- Mg1 N2 Zn2(01-11) surface (space group P-3m1), N-terminated, with MgZn2 beneath, from the bulk band edges: DFT-r2SCAN EA 2.53 eV
- FeTaO4 (space group P2/c), (001) surface, ending in 2 O over FeTa, from the bulk band edges: DFT-HSE06 EA 4.45 eV
- ZnAl2S4 (space group I-4), (001) surface, ending in half a plane of Al over 2 S, from the bulk band edges: DFT-r2SCAN EA 4.53 eV
- huntite-type yttrium gallium borate(11-23) surface, terminated by O (out of BO), with half a layer of B, Y, half a layer of O, O, O, half a layer of Ga, BO, 2 O, half a layer of O and Ga beneath, from the bulk band edges: DFT-r2SCAN EA 1.84 eV